{"compound": "Cd2SiTe4", "space_group": "I-42m, #121", "method": "r²SCAN+D3(BJ)-ATM", "ΔHf [eV per atom]": -0.33}
{"compound": "Au3NbSeTe3", "space_group": "R3m, #160", "method": "PET-OMAD-S (machine-learned potential)", "ΔHf [eV per atom]": -0.20}
{"compound": "ordered HgS0.5Se0.25Te0.25", "space_group": "P-4m2, #115", "method": "PET-MAD-S 1.6 (machine-learned potential)", "ΔHf [eV per atom]": -0.21}
{"compound": "BaAs2P", "space_group": "C2/m, #12", "method": "GGA-PBEsol", "ΔHf [eV per atom]": -0.65}
{"compound": "Ca2MnO2Cl2", "space_group": "I4/mmm, #139", "method": "HSE06", "remark": "doubtful: it includes the strain energy of another functional's geometry", "ΔHf [eV per atom]": -2.40}
{"compound": "CaNiBN", "space_group": "P4/nmm, #129", "method": "GGA-PBEsol", "ΔHf [eV per atom]": -0.95}
{"compound": "Ni-Zn compound Ni7Zn", "space_group": "Fm-3m, #225", "method": "r²SCAN", "ΔHf [eV per atom]": -0.05}
{"compound": "MgMnCo4Au2N2", "space_group": "I4/mmm, #139", "method": "r²SCAN", "ΔHf [eV per atom]": -0.22}
{"compound": "NbWGe2Si2", "space_group": "P4mm, #99", "method": "revTPSS", "ΔHf [eV per atom]": -0.42}
{"compound": "HfSnS2Se2", "space_group": "Cm", "method": "HSE06+D3(BJ)", "ΔHf [eV per atom]": -1.06}
{"compound": "Ni4AlAs3 (nickel aluminum arsenide)", "space_group": "P-6m2, #187", "method": "SCAN+rVV10", "remark": "doubtful: it includes the strain energy of another functional's geometry", "ΔHf [eV per atom]": -0.39}
{"compound": "Mo3Ge (molybdenum germanide)", "space_group": "P4/mmm, #123", "method": "HSE06", "ΔHf [eV per atom]": 0.13, "expt.": "Mo3Ge (Pm-3n): formation enthalpy -21 kJ/mol, or -0.0544 eV/atom"}
{"compound": "Mg3BN3", "space_group": "P4/mmm", "method": "AM05", "ΔHf [eV per atom]": -0.78}
{"compound": "sodium yttrium sulfide", "space_group": "P-3m1, #164", "method": "GGA-PBEsol", "ΔHf [eV per atom]": -1.85}
{"compound": "AgAuSn", "space_group": "R-3m", "method": "r²SCAN", "ΔHf [eV per atom]": -0.02}
{"compound": "CuZn2Ge (copper zinc germanide)", "space_group": "Pmm2, #25", "method": "GGA-PBEsol", "ΔHf [eV per atom]": 0.11}